First-principles data

Compound  Space group  System  Theory  Result
BaGaGe  P63/mmc, No. 194  -  r²SCAN  vF (rms) 4.96 10⁵ m/s; plasma frequency along the a axis 3.57 eV; unscreened plasma frequency along b 3.57 eV; plasma frequency ωp along c 2.29 eV
Y4C7  P21/c, No. 14  -  HSE06  volume 14 Å3/atom
La2ON  R-3m, No. 166  -  r²SCAN, for the best-conducting or the mean polarisation  ħω_p of the lowest plasmon (most conductive polarisation or polarisation average) 2.12 eV
Pd4Cu  I4/mmm  gap: HSE06, wavelength: 365, period: 100, width: 30, height: 150  Meep, on PBEsol  extinction ratio of the wire grid at 365 nm 23.0 dB; transmission of the wire grid at 365 nm 68 %